Simulation summary

Calculations on the (211) surface plane of cubic Ni2WV3N (space group Fd-3m, No. 227) (non-spin-polarized) with DFT-r2SCAN yield a γ_surf of 2.87 J/m².

With r2SCAN+rVV10, without spin-orbit coupling, averaged at 300 K, over all directions, we obtain for La2BiTaO7 (space group Cmcm) a mean hole effective mass mh* of 1.77 m_0.

Calculations on monoclinic Sc8Rb3S12 (space group P2/m, No. 10) with DFT-r2SCAN yield a formation energy from the elements of -2.07 eV atom⁻¹.

With DFT-r2SCAN, we obtain for PrNiSn2 (space group Cmcm) a cell volume per atom of 23.0 A^3/atom.

With r2SCAN+rVV10, we obtain for the (0001) surface of BS (space group P-3c1) an E_vac − E_VBM of 5.78 eV.

Calculations on the (102) surface of Ba5Ge3 (space group I4/mcm) with DFT-r2SCAN yield a γ_surf of 0.51 J/m².

Calculations on orthorhombic Ga2ZnGeN4 (space group Pmn21, No. 31) with DFT-HSE06 yield a cell volume per atom of 11.4 A^3/atom.

Calculations on tetragonal thorium molybdate (ThMo2O8) (space group P4/mcc, No. 124) with DFT-r2SCAN yield a G-modulus of 26 GPa and an E of 60 GPa.